## heterobilayer with HfS$_2$ on top of polar CuInP$_2$Se$_6$, √3×√3 matched to 1×1, rotated by 30°, polar layer strained for commensurability, going from polar dipole away from HfS$_2$ to polar dipole toward it
rev-vdW-DF2 with spin-orbit coupling results
remark: not checked against measurements; rough, as the gap is nearly or fully closed
change in the valence band discontinuity ΔE$_v$ (HfS$_2$ minus polar layer): -0.263 eV
conduction-band offset shift Δ[E$_c$(HfS$_2$) − E$_c$(polar layer)]: -0.282 eV
change in the atom-averaged electrostatic potential difference V(HfS$_2$) − V(polar layer): 0.272 V

## H-MoTe$_2$ (one layer) over a polar α-In$_2$Se$_3$-prototype Ga$_2$Te$_3$ monolayer, 2×2 on √3×√3 cells, rotated by 30°, the polar layer strained to fit, as the polar layer's dipole switches from away from H-MoTe2 to toward it
HSE06 on r²SCAN+rVV10 geometries results
remark: not checked against measurements
change in the valence band offset (H-MoTe2's edge minus the polar layer's): -0.823 eV
change in the conduction band offset (H-MoTe2's edge minus the polar layer's): -0.837 eV
change in the mean electrostatic potential at H-MoTe2's atoms relative to the polar layer's: 0.814 V